DD-PBE0 on HSE06 geometries run on monoclinic ZrO2, Sc-La pair (Sc_Zr–La_Zr), charge -1, spin 1/2, about C1 symmetry, nucleus: Zr with 7 O at 2.06 to 2.23 Å, 3.11 Å from the atom with the most spin (remark: this charge is never the stable one; the isotropic part lacks core polarization) finished: axial hyperfine parameter b of ⁹¹Zr (defined by A∥ = a + 2b) = 0.22 MHz